DFT results

Task: estimate the DFT (PBEsol) result for LiBa2AgBi2 (P-6m2).
Answer: arithmetic mean of the Voigt and Reuss shear moduli 23.82 GPa, Young's modulus (Voigt–Reuss–Hill average) 58.16 GPa, elastic stiffness constant C11 79.76 GPa, elastic stiffness constant C12 23.45 GPa, elastic stiffness constant C13 20.34 GPa and elastic stiffness constant C33 41.20 GPa

Q: What does DFT (PBEsol) give for HfTiO4 (P2/c)?
A: The arithmetic mean of the Voigt and Reuss shear moduli is 50.49 GPa, the Young's modulus (Voigt–Reuss–Hill average) is 139.4 GPa, the VRH Poisson's ratio is 0.381, the longitudinal sound velocity vl (polycrystalline) is 6.397 km/s and the transverse wave speed cT in a polycrystalline solid is 2.809 km/s.

Q: What does EAM (force field) give for Zr8Co2CuNi (P422)?
A: The arithmetic mean of the Voigt and Reuss shear moduli is 34.97 GPa, the Young's modulus (Voigt–Reuss–Hill average) is 95.91 GPa, the elastic stiffness constant C11 is 148.9 GPa, the elastic stiffness constant C12 is 125.9 GPa, the elastic stiffness constant C13 is 101.2 GPa and the elastic stiffness constant C33 is 165.7 GPa.

Task: estimate the PET-OMat-S+D3(BJ) (machine-learned potential) result for MgIn2S4 (I-42m).
Answer: arithmetic mean of the Voigt and Reuss shear moduli 17.42 GPa, Young's modulus (Voigt–Reuss–Hill average) 44.79 GPa, elastic stiffness constant C11 50.60 GPa, elastic stiffness constant C12 35.91 GPa, elastic stiffness constant C13 25.58 GPa and elastic stiffness constant C33 43.05 GPa

Q: What does MACE-MPA-0 (machine-learned potential) give for ScZrRuRh (P4mm)?
A: The arithmetic mean of the Voigt and Reuss shear moduli is 65.57 GPa, the Young's modulus (Voigt–Reuss–Hill average) is 172.2 GPa, the elastic stiffness constant C11 is 268.8 GPa, the elastic stiffness constant C12 is 96.06 GPa, the elastic stiffness constant C13 is 95.43 GPa and the elastic stiffness constant C33 is 268.0 GPa.

Task: estimate the EAM (force field) result for CuAuAg4 (C2/m).
Answer: arithmetic mean of the Voigt and Reuss shear moduli 37.27 GPa, Young's modulus (Voigt–Reuss–Hill average) 101.3 GPa, VRH Poisson's ratio 0.359, longitudinal sound velocity vl (polycrystalline) 3.782 km/s, transverse wave speed cT in a polycrystalline solid 1.776 km/s and Debye temperature from elastic constants 235.2 K

Q: What does MACE-MPA-0 (machine-learned potential) give for CaTa2O6 (C2/m)?
A: The arithmetic mean of the Voigt and Reuss shear moduli is 52.09 GPa, the Young's modulus (Voigt–Reuss–Hill average) is 132.4 GPa, the largest normal-mode wavenumber at the simulation cell's Brillouin-zone center is 810.1 cm⁻¹, the VRH Poisson's ratio is 0.271, the longitudinal sound velocity vl (polycrystalline) is 5.070 km/s and the transverse wave speed cT in a polycrystalline solid is 2.842 km/s.

Task: estimate the DFT (PBEsol) result for Ba2SrHf2O7 (I4/mmm).
Answer: arithmetic mean of the Voigt and Reuss shear moduli 73.10 GPa, Young's modulus (Voigt–Reuss–Hill average) 185.9 GPa, elastic stiffness constant C11 288.2 GPa, elastic stiffness constant C12 64.67 GPa and elastic stiffness constant C13 69.78 GPa